First-principles data

compound	space group	system	theory	remark	result
cubic CuBSi4N4	P-43m, #215	-	hybrid DFT (HSE06)	-	computed direct gap E_g,dir 1.375 eV
monoclinic Sr3WO6	C2/m, #12	+2% (010) biaxial strain, out-of-plane dimension fixed	DFT-PBEsol	-	computed direct gap E_g,dir 3.075 eV
TiNb3S8	P-3m1	-3% biaxial strain in the (0001) plane	HSE06+D3(BJ)	-	computed VBM–CBM gap 0.0 eV
rhombohedral Pb5Sn2Se2Te5	R3m, #160	at 2 gigapascals	DFT (r2SCAN)	-	volume 31 Å³/atom
tetragonal CuAlBr4	I-4, #82	at the lattice parameters of CuGaBr4	DFT (r2SCAN)	-	elastic stiffness c33 22.62 GPa; elastic stiffness c44 11.96 GPa; isotropic Poisson ratio (VRH) 0.210; polycrystalline longitudinal sound velocity 2.272 km s⁻¹; transverse sound velocity v_t of the polycrystalline aggregate 1.377 km s⁻¹; elastic Debye temperature θ_D 146.2 K
rhombohedral BaNi3	R-3m, #166	-1.5% biaxial strain parallel to (0001)	MACE-MPA-0 (machine-learned potential)	-	strain energy per atom 6.313 meV/atom; mean in-plane stress σ_∥ (positive = tensile) -3.439 GPa
cubic CuIn4GaO8	F-43m, #216	-	MACE-MPA-0 (machine-learned potential)	without LO-TO splitting	highest Γ-point phonon frequency 500 cm⁻¹
L10 NiFe	P4/mmm	+3% uniaxial strain along [100], other dimensions held	MACE-MPA-0 (machine-learned potential)	not the ground state	strain energy per atom 9.136 meV/atom; tension-positive uniaxial stress 8.146 GPa
tetragonal Pb3Ge2Sn	I-4m2, #119	-2.25% biaxial strain parallel to (001)	PET-MAD-S 1.6 (machine-learned potential)	-	volume 33 Å³/atom
trigonal CuAgNiSn2	P3m1, #156	-	MACE-MPA-0 (machine-learned potential)	-	shear modulus (VRH average) 22.85 GPa; Young's modulus E in the Hill approximation 62.78 GPa; elastic stiffness c11 113.6 GPa; elastic stiffness c12 82.79 GPa; elastic stiffness c13 54.06 GPa; elastic stiffness c33 135.4 GPa
tetragonal Sr2ZrPt3Sb4	P-4m2, #115	-	HISS	-	DOS within ~0.2 eV of E_F 0.342 states/eV per atom
orthorhombic Pb3GeHg2Te6	Cmmm, #65	-	MACE-MPA-0 (machine-learned potential)	-	formation enthalpy -0.2 eV/atom
triclinic La2Y3PdPt	P-1, #2	-	DFT (r2SCAN)	-	longest Y bond length in the first coordination shell 3.034 Å
triclinic C6H11NO5	P1, #1	at 2 gigapascals	MS2	-	computed direct gap E_g,dir 5.348 eV
Mn2Rh3P	P-3m1	-	DFT (r2SCAN)	-	computed VBM–CBM gap 0.0 eV
HfMnCoPt	Pmmm	-	optB86b-vdW	-	magnetic moment per atom 0.9 μ_B/atom